* ZnBeGe2As4(100) surface (I-4, No. 82): r2SCAN adsorption energy of whole CO2 in r2SCAN -0.25 eV
* Ag10Si3S11 (P-1): HSE06 calculated least direct gap 2.38 eV, calculated band gap with spin-orbit coupling 2.06 eV, density 4.96 g/cm³, energy above competing phases -2 meV/atom; vs measured: Ag10Si3S11 (triclinic): density 5.158 g/cm³ (calculated from X-ray cell)
* garnet-type Al2Co3Si3O12: r2SCAN+U bulk modulus 187 GPa
* Cu15Sr8TlO16 (C2/m, No. 12): HSE06 volume 16 Å³/atom
* Bi2Ni2Pr (P4/nmm, No. 129): r2SCAN+rVV10 elongation of the equilibrium shape 1.07, flatness of the equilibrium shape 1, share of the equilibrium shape on its main form of face 41 %, mean surface energy of the equilibrium shape 0.93 J/m², formation energy of a 5 nm particle -0.236 eV per atom, sphericity of the equilibrium shape 0.97
* CrB-type AlHf: r2SCAN net moment 0.0 μB/atom
* Fe5Ni3 (P4/mmm): r2SCAN mean surface energy of the equilibrium shape 2.449 J/m², share of the equilibrium shape on its main form of face 42 %, flatness of the equilibrium shape 1, elongation of the equilibrium shape 1, sphericity of the equilibrium shape 0.95, formation energy of a 5 nm particle 0.155 eV per atom
* L12 Cu3Au (Pm-3m), (111) surface: r2SCAN adsorption energy of H2O by r2SCAN -0.36 eV, adsorption energy of NH3 by r2SCAN -0.69 eV, adsorption energy of H2O less that of NH3 by r2SCAN 0.33 eV